Task: estimate the RPBE on r2SCAN geometries result for aluminum diffusion via vacancies in TiN (titanium nitride) (Fm3̄m, No. 225) (N-site substitutional–vacancy pair, vacancy also on the N site) (remark: the same calculation in r2SCAN missed its lab check).
Answer: activation energy of diffusion at a fixed vacancy concentration 1.75 eV

Task: estimate the scalar-relativistic LDA result for the zinc–krypton neutral-atom pair in isolation (lowest potential curve found, separated-atom asymptote set to zero) (remark: not checked against measurements).
Answer: interatomic potential at 3.25 Å -0.036 eV and interatomic potential at 3.5 Å -0.051 eV

Task: estimate the RPBE//rev-vdW-DF2 result for the surface reaction CH₃CH₂CH₂CH_ads → CH₃CH₂CH₂C_ads + H_ads on single-crystal Co(0001) (remark: not checked against measurements).
Answer: surface reaction energy ΔE, each adsorbate in its own cell -0.49 eV

Task: estimate the r2SCAN on r2SCAN+rVV10 geometries result for a vacuum-separated ZrO₂ (010) slab containing 4 cation planes and constructed from the antipolar orthorhombic structure (space group Pbca) (indices in the a, b, c = 10.1, 5.3, 5.1 Å setting, adsorbate-free) (remark: not checked against measurements).
Answer: specific surface energy (mean of both faces) 1.68 J/m², energy measured from that of the bulk P21/c monoclinic structure 712.5 meV per cation, total energy of the corresponding bulk phase relative to the bulk m-phase (P21/c) 39.8 meV per cation and absolute difference in E_vac between the top and bottom surfaces 0.00 eV

Task: estimate the one-shot HSE06 on r2SCAN+rVV10 orbitals and geometries result for an m-HfO₂ (1̄11) slab in vacuum (P21/c, 5 cation layers) (2 F in place of one O, substitution density 1 per 44 Å² on each surface) (remark: this method missed its lab check; the k-mesh can miss a band edge).
Answer: average bulk-referenced IP of the two surfaces 8.14 eV

Task: estimate the r²SCAN result for an O atom (bonded to 2 In and 1 Ga; 2.99 Å from the defect) at interstitial H (charge -1; as a hydroxyl; nearest metals Zn at 2.3 Å, In at 2.6 Å, Zn at 2.9 Å, In at 2.9 Å and Ga at 2.9 Å) in amorphous InGaZnO4 of low density (5.53 g/cm³) (remark: not checked against measurements; a learned potential made the glass; metals trap two of the electrons, and in HSE06 such forms are almost never as stable as charge +1; without the cell's charged background, about 0.2 eV higher per unit of positive charge; with the core hole its sign may differ).
Answer: O 1s binding energy shift in the initial-state approximation, relative to the O mean in the pristine film 0.01 eV and defect-induced initial-state shift in the O 1s binding energy of the same atom -0.26 eV

Task: estimate the RPBE//rev-vdW-DF2 result for cleavage of chlorine from surface-bound SiCl₂CH₃, with SiClCH₃ and Cl both staying adsorbed, on Mo₃Si(110) terminated by silicon.
Answer: Ea from the adsorbed reactant 0.39 eV

Task: estimate the GGA-PBEsol result for the band of the bend of CH bonded to two C (mixed with the skeletal bend at C bonded to two C and Si; the 6th highest in wavenumber of 7 such; one mode per cell) at the reacting site after the step O-H* + SiPh(OMe)3 → O-SiPh(OMe)2* + MeOH on α-cristobalite SiO2(101) with 4.9 single silanols per nm² (1.6 nm² cell) (remark: such values missed their lab check in r2SCAN+rVV10; the product may have lower forms).
Answer: harmonic vibrational wavenumber ν̃ 730 cm⁻¹

Task: estimate the a collision-limit estimate on r2SCAN-D4//PBE0-D3(BJ) result for the gas-phase reaction TiCl3(OAc) → TiCl3 + OAc (remark: not checked against measurements).
Answer: log₁₀ of the upper-bound high-pressure-limit rate coefficient in s⁻¹ at 200 °C -23.8, log₁₀ of the upper-bound high-pressure-limit rate coefficient in s⁻¹ at 300 °C -16.3 and log₁₀ of the upper-bound high-pressure-limit rate coefficient in s⁻¹ at 400 °C -11.1

Q: What does HISS give for N on O's site in β-Ga2O3 (C2/m) (on the O site with 3 Ga neighbours at a mean 1.87 Å, net spin 1 μB at charge 0 and 0 μB at charge -1, in a metastable form at charge -1) (remark: such barriers missed their lab check, and real ones can be far lower)?
A: The height of the crossing point above the initial-state minimum in the configuration coordinate diagram, electron capture at q = 0 is 0.05 eV and the Marcus barrier for conduction-band electron capture by the 0 charge state is 0.05 eV.

Task: estimate the optB88-vdW//rev-vdW-DF2 result for cleavage of hydrogen from surface-bound NH₂, with NH and H both staying adsorbed, on Al₃Ti(110) terminated by aluminum (remark: the same calculation in rev-vdW-DF2 missed its lab check).
Answer: Ea from the adsorbed reactant 0.89 eV

Q: What does ωB97M-V//r2SCAN+rVV10 give for GaMe3 adsorbed on Si(100)-(2×1), with one H on each dimer atom (coverage 0.85 per nm², intact) (remark: not checked against measurements; at best metastable, as a reacted form is lower in r2SCAN+rVV10)?
A: The ΔE_ads (negative means binding) is -0.52 eV.

Q: What does HSE06 ΔSCF on r2SCAN+rVV10 geometries give for a Hf atom (in Cl3Hf; bonded to 3 Cl, and to 2 O of the surface) of the adsorbed product of the step O-H* + HfCl4 → O-HfCl3* + HCl on Ge(100)-(2×1), with one OH and one H on each dimer, and every OH on the same side of the row (coverage 0.78 per nm²) (remark: not checked against measurements; the product may have lower forms; less sure, as electrons probably drifted into a level that the hole pulls down; less sure for a transition metal in a compound)?
A: The Hf 4f7/2 core-level shift with respect to Hf bound to 4 Cl atoms in gaseous HfCl₄ is -2.86 eV.

Q: What does PBEsol ΔSCF on r2SCAN+rVV10 geometries give for a C atom (in C2F3O2; bonded to 3 F and C) of the adsorbed product of the step OH* + CF3COOH → O2CCF3* + H2O on (111) facet of MgO, hydroxylated to 13.1 bridging OH per nm² (adsorbate coverage of 1.09 per nm²) (remark: not checked against measurements; the product may have lower forms; less sure, as electrons probably drifted into a level that the hole pulls down)?
A: The C 1s core-level shift with respect to C bound to 3 F and another C in gaseous CF₃COOH is -3.16 eV.

Q: What does harmonic transition-state theory on RPBE//rev-vdW-DF2 give for breakdown of CCHCCHCO already adsorbed on ruthenium (0001) into CHCCHC* and CO*?
A: The log10 of the forward rate constant in s⁻¹ at 200 °C is 6.7, the log10 of the forward rate constant in s⁻¹ at 300 °C is 8.0, the log10 of the forward rate constant in s⁻¹ at 400 °C is 8.9 and the log10 of the reverse rate coefficient in s⁻¹ per surface site at 300 °C, for unit coverages of the reacting species is -0.2.

Q: What does r²SCAN give for an O vacancy holding one H in amorphous In-Zn oxide (In:Zn = 1:2) (-1 charge state, H–Zn bond lengths 1.62 Å and 1.63 Å, shortest H···O distance 2.63 Å) (remark: a learned potential made the glass; this method's wavenumbers just missed their lab check)?
A: The harmonic ν_max of H is 1688 cm⁻¹ and the Bader charge of H is -0.40 e.